| Crystal | System | Method | Remark | Charge state stable throughout the band gap of amorphous InGa3Zn2O8 [e] |
|---|---|---|---|---|
| Al on Ga's site with added H near the interface of amorphous HfO2 on amorphous InGa3Zn2O8 | 1.1 Å into the amorphous InGa3Zn2O8 from interface 1 | TASK | one site in one model; shallow levels aren't counted | 1 |
| oxygen-vacancy–hydrogen complex near the interface of an amorphous Al2O3 film on amorphous InGa3Zn2O8 | within non-crystalline InGa3Zn2O8, 4.9 Å from interface no. 1 | DFT-r2SCAN | one site in one model; shallow levels aren't counted; the passivant doesn't stay bonded at the defect; includes a wider rearrangement of the stack; its depth differs with its charge | 3 |